AuTa (Cmme, orthorhombic) by SCAN+rVV10 → volume per atom 17.0 Å^3/atom
Al5Ba (P6/mmm, hexagonal) by HSE06 → theoretical bandgap 0.00 eV
NaAgC2N2 (R-3m) by PBEsol → total (electronic + ionic) dielectric constant 5.1
GaIn3SeS3 (Pm, monoclinic), -3% biaxial strain in the (001) plane by PBEsol (remark: doubtful: it relaxed to a cell whose proportions differ from the given one's by over 8%) → E_strain 8.702 meV atom⁻¹, average in-plane stress (σxx + σyy)/2 (tensile > 0) -2.135 GPa
NaK2RbCl4 (P2/m, monoclinic) by LDA → volume per atom 27.5 Å^3/atom
BiAuBa2 (Fm-3m, cubic) by HSE06 → theoretical lowest direct bandgap 1.180 eV
ZrLuPSe (R3m, rhombohedral) by LDA → theoretical bandgap 0.00 eV
Co3PtRu2Ta2 (C2/m, monoclinic) by PBEsol → volume per atom 13.2 Å^3/atom
Zr2TiSi2 (P4/mbm, tetragonal) by PBEsol → volume per atom 17.2 Å^3/atom
TlCo3Mn2 (Cmmm, orthorhombic) by rev-vdW-DF2 → magnetic moment 1.54 μ_B/atom
PtGe (Imm2) by PBEsol → electronic density of states near the Fermi level (within about 0.4 eV) 0.442 states/eV per atom, frequency of the highest optical mode at Γ in the computed cell 274.4 cm-1
Al2PAs (I-42d, tetragonal) by PBEsol → lowest optical-branch frequency at the BZ center (negative for an imaginary mode) 105.6 cm-1, one-third of the trace of the high-frequency dielectric tensor 8.927, long-wavelength index of refraction (isotropic average) 2.988